First-principles data

Crystal  Symmetry  Theory  Result
HfTaB4  P6/mmm  r²SCAN  formation enthalpy -0.89 eV atom⁻¹
Li2C6H2O4·2H2O  C2/m, monoclinic  r²SCAN, of the electrons alone, at long wavelengths  double refraction 0.097; optical index n 1.754
Ag2Li4Te3  P-3m1, trigonal  r²SCAN+D4 with the gap of HSE06, with independent particles  film extinction coefficient at 248 nm 1.46; refractive index n of the film at 248 nm 3.15
Fe4As2O9  Pbam, orthorhombic  r²SCAN+U  total magnetic moment per atom 0.00 μB per atom